Simulation summary

With PET-MAD-S 1.6+D3(BJ) (machine-learned potential), we obtain for ordered Zn0.25Hg0.75Te (space group P-43m) a lowest optical phonon at the zone centre (negative if imaginary) of 23.49 cm⁻¹. With vdW-DF, we obtain for CrIr3 (space group Pm-3m) (under uniaxial strain of +3% in the [111] direction) a lowest optical phonon at the zone centre (negative if imaginary) of 86.82 cm⁻¹. Calculations on Hf2Zr3Cu (space group P4/mmm) with PBEsol yield a lowest optical phonon at the zone centre (negative if imaginary) of 53.96 cm⁻¹, a resistivity from phonons at 300 K (in the basal plane) of 47.84 μΩ cm, a resistivity from phonons at 300 K (along c) of 89.76 μΩ cm, an electron-phonon coupling constant λ of 0.830 and an electrons' mean free path at 300 K of 2.292 nm. Calculations on BaCa2O3 (space group Immm) with PBEsol yield a lowest optical phonon at the zone centre (negative if imaginary) of -107.9 cm⁻¹, a mean electronic relative permittivity of 4.064 and a long-wavelength refractive index (mean over directions) of 2.016. Calculations on TiNi2 (space group Fd-3m) (under uniaxial strain of -1.6% in the [001] direction) with EAM (force field) yield a lowest optical phonon at the zone centre (negative if imaginary) of 77.68 cm⁻¹. Calculations on Sr2Pb4Te5S (space group C2/m) (fixed Sr2Sn4Te5S cell) with MACE-MPA-0 (machine-learned potential) yield a lowest optical phonon at the zone centre (negative if imaginary) of 35.38 cm⁻¹. With PBEsol, we obtain for V4MoAl (space group P4/mmm) (at 4 gigapascals) a lowest optical phonon at the zone centre (negative if imaginary) of 105.3 cm⁻¹. Calculations on Cd4Hg2Se2TeS3 (space group C2) (at 2 gigapascals) with Stillinger-Weber (force field) yield a lowest optical phonon at the zone centre (negative if imaginary) of 68.65 cm⁻¹. With HSE06, we obtain for PdNi2InSb (space group P3m1) (at 2.5 GPa) a lowest optical phonon at the zone centre (negative if imaginary) of 91.93 cm⁻¹. With r2SCAN, we obtain for YFe2GeSi (space group I4mm) (+1.5% biaxial strain in the (001) plane, other dimensions held) (remark: doubtful: it relaxed to a cell whose proportions differ from the given one's by over 8%) a lowest optical phonon at the zone centre (negative if imaginary) of 118.5 cm⁻¹. With WC, we obtain for CoCN2 (cobalt carbodiimide) (space group P6_3/mmc) a lowest optical phonon at the zone centre (negative if imaginary) of 83.48 cm⁻¹. With HSE06, we obtain for BaRhNiGa2 (space group I-4m2) a lowest optical phonon at the zone centre (negative if imaginary) of 99.13 cm⁻¹. Calculations on ordered Hg0.25Cd0.75O (space group Pmmm) (under uniaxial strain of +1.5% in the [010] direction) with r2SCAN yield a lowest optical phonon at the zone centre (negative if imaginary) of 73.73 cm⁻¹. With r2SCAN, we obtain for Fr2AsCl5 (space group I4mm) (-0.75% equibiaxial strain in (001)) a lowest optical phonon at the zone centre (negative if imaginary) of 30.25 cm⁻¹, a mean electronic relative permittivity of 2.792, a long-wavelength refractive index (mean over directions) of 1.671 and a birefringence (extraordinary less ordinary index) of -0.121. Calculations on Pt3Rh (space group Pm-3m) with HSE06 yield a lowest optical phonon at the zone centre (negative if imaginary) of 131.8 cm⁻¹. With PBEsol, we obtain for MgCdZnS3 (space group P3m1) a lowest optical phonon at the zone centre (negative if imaginary) of 42.26 cm⁻¹, a mean electronic relative permittivity of 5.449 and a long-wavelength refractive index (mean over directions) of 2.334. Calculations on Mn6SiGe2 (space group P-62m) with HSE06 (remark: doubtful) yield a lowest optical phonon at the zone centre (negative if imaginary) of 124.1 cm⁻¹. Calculations on zinc-blende cadmium selenide (space group F-43m) (+3% uniaxial deformation along [110], cell otherwise fixed) with HSE06 yield a lowest optical phonon at the zone centre (negative if imaginary) of 151.2 cm⁻¹. With PBEsol, we obtain for PbLa2TiO6 (space group R-3) a lowest optical phonon at the zone centre (negative if imaginary) of 77.26 cm⁻¹, a mean electronic relative permittivity of 6.364, a long-wavelength refractive index (mean over directions) of 2.523 and a birefringence (extraordinary less ordinary index) of -0.087. With r2SCAN, we obtain for YScO4 (space group Cm) a lowest optical phonon at the zone centre (negative if imaginary) of 166.1 cm⁻¹, a mean electronic relative permittivity of 4.192 and a long-wavelength refractive index (mean over directions) of 2.047. With HSE03, we obtain for Mg6AgSn (space group P4/mmm) a lowest optical phonon at the zone centre (negative if imaginary) of 63.07 cm⁻¹. With SevenNet-0 (machine-learned potential), we obtain for NaLiAu2F8 (space group C2/m) a lowest optical phonon at the zone centre (negative if imaginary) of 34.10 cm⁻¹. With r2SCAN, we obtain for TiNbAl4 (space group F-43m) (on the lattice of LuNbAl4) a lowest optical phonon at the zone centre (negative if imaginary) of 109.0 cm⁻¹. With PET-MAD-S 1.6 (machine-learned potential), we obtain for Ag3AuSe2 (space group R32) (under uniaxial strain of +1% in the [11-20] direction) a lowest optical phonon at the zone centre (negative if imaginary) of 49.50 cm⁻¹.